{"formula": "cubic CaAuBi", "xc": "HSE12s", "density of states within about 0.4 eV of the Fermi energy [states/eV per atom]": 0.086}
{"formula": "cubic Co3Sn7", "sg": "Im-3m", "xc": "AM05", "density of states within about 0.4 eV of the Fermi energy [states/eV per atom]": 0.476}
{"formula": "NbW2MoSe8", "sg": "Cm", "case": "neutral Nb-on-W antisite (site 2 of 2), 24-atom cell", "xc": "mBEEF", "density of states within about 0.4 eV of the Fermi energy [states/eV per atom]": 0.422}
{"formula": "hexagonal Ru2B3", "sg": "P6_3/mmc", "case": "P(B) center (6-fold site), 1 in 24", "xc": "GGA-PBEsol", "density of states within about 0.4 eV of the Fermi energy [states/eV per atom]": 0.263}
{"formula": "tetragonal BaBi4O6Br2", "sg": "I4/mmm", "case": "V(Bi)[0] center (site 2 of 2), 26-atom cell", "xc": "rVV10", "density of states within about 0.4 eV of the Fermi energy [states/eV per atom]": 0.486}
{"formula": "tetragonal Zr2Zn3", "sg": "P4/mbm", "xc": "vdW-DF2", "density of states within about 0.4 eV of the Fermi energy [states/eV per atom]": 0.547}
{"formula": "monoclinic Ta2W3Mo2", "sg": "C2/m", "case": "Mo(Ta)[0] center, 28-atom cell", "xc": "HSE", "density of states within about 0.4 eV of the Fermi energy [states/eV per atom]": 0.393}
{"formula": "quadruple perovskite YFe4Cu3O12", "sg": "Im-3", "case": "Ir substituting for Fe, 1 in 8", "xc": "LDA", "density of states within about 0.4 eV of the Fermi energy [states/eV per atom]": 0.599, "degree of spin polarisation around E_F [%]": -13.22, "total magnetization of the cell [μB]": 19.8, "largest atomic spin magnetic moment [μB]": 2.911}
{"formula": "tetragonal Y2CoAl", "sg": "P4/mmm", "xc": "HSE", "density of states within about 0.4 eV of the Fermi energy [states/eV per atom]": 0.402, "degree of spin polarisation around E_F [%]": 17.93, "largest atomic spin magnetic moment [μB]": 1.776}
{"formula": "Nb2MnPd", "sg": "P4/mmm", "case": "Co substituting for Pd, 1 in 8", "xc": "GGA-PBEsol", "density of states within about 0.4 eV of the Fermi energy [states/eV per atom]": 0.863}
{"formula": "hexagonal WMn2", "sg": "P6_3/mmc", "xc": "LDA", "density of states within about 0.4 eV of the Fermi energy [states/eV per atom]": 1.278}
{"formula": "monoclinic TaMoS3Te", "sg": "P2/m", "xc": "vdW-DF", "density of states within about 0.4 eV of the Fermi energy [states/eV per atom]": 0.492}